polar orthorhombic (Pca21) Hf0.5Zr0.5O2 with La on 12.5% of the cation sites and Ta on 12.5% of the cation sites, stress-free, one quasi-random Hf12Zr12La4Ta4O64 cell, uniform polarization reversal with oxygen crossing the cation planes, through Pbcm by r2SCAN+rVV10 (remark: the polar phase is strongly distorted) -> average relative displacement of anions and cations on polarization reversal 0.845 Å, effective charge of an anion over its travel -2.01 e
ZrO2:Ce (Pca2₁, Ce on 9.38% of cation sites), stress-free, one quasi-random Zr29Ce3O64 cell, uniform polarization reversal with the polar and spacer layers swapping roles by r2SCAN+rVV10 -> average relative displacement of anions and cations on polarization reversal 0.540 Å, effective charge of an anion over its travel -1.96 e
polar orthorhombic (Pca21) Hf0.5Zr0.5O2 with Y on 6.25% of the cation sites and compensating vacancies on 1.56% of the O sites, (001) film at -2% biaxial strain, one quasi-random Hf15Zr15Y2O63 cell, uniform polarization reversal with oxygen crossing the cation planes, through Pbcm by r2SCAN+rVV10 -> average relative displacement of anions and cations on polarization reversal 0.700 Å, effective charge of an anion over its travel -1.97 e
polar orthorhombic (Pca21) ZrO2 with Ca on 3.12% of the cation sites and compensating vacancies on 1.56% of the O sites, (111) film at +3% biaxial strain, one quasi-random Zr31CaO63 cell, uniform polarization reversal with the polar and spacer layers swapping roles by r2SCAN+rVV10 -> average relative displacement of anions and cations on polarization reversal 0.440 Å, effective charge of an anion over its travel -1.97 e